Calculated properties

a bilayer of GaSe-type GaInSe2 (Se-Ga-In-Se from the bottom) with its upper layer shifted 5/12 of the cell's long diagonal from AbbA AccA stacking, sites lettered from the bottom, anions in capitals, AbbA BaaB is at 1/3 by r2SCAN+rVV10 (remark: not checked against measurements) -> E − E(AbbA BaaB) 8.55 meV per unit cell, vdW gap d<sub>vdW</sub> (atomic plane to atomic plane) 3.297 angstrom, potential step ΔV (upper minus lower vacuum) -487.4 mV